First-principles data

## gas-phase reaction AlH2(OiPr) → AlH(OiPr) + H
PBE0-D3(BJ) results
Al-H distance to the leaving ligand in the reactant: 1.584 Å
total Wiberg-Mayer bond order to the leaving ligand: 0.89
relaxed force constant of the bond that breaks: 211 N/m
Bader charge on the leaving ligand in the reactant: -0.74 e
electronic dissociation energy to unrelaxed fragments: 348 kJ/mol